formula	system	theory	remark	result
Pca2₁ ZrO₂	in-plane cell vectors of the polar phase's (011) plane scaled by -2% biaxial strain, own orientation of lowest energy	DFT (LDA)	not checked against measurements	relative energy with respect to the ferroelectric Pca2_1 film 0.0 meV per formula unit
scission of Si₃H₈* into SiH₃SiH₂* and SiH₃* on Si-terminated MoSi₂ (112) in its tetragonal form, precovered with 4.0 N(CH₃)₂ per nm²	supercell area of 1.24 nm²	RPBE//rev-vdW-DF2	only an estimate, as no saddle converged	ETS relative to the gas-phase reactant 2.81 eV; ΔΔE_TS (covered − clean, each vs. gas phase) 1.78 eV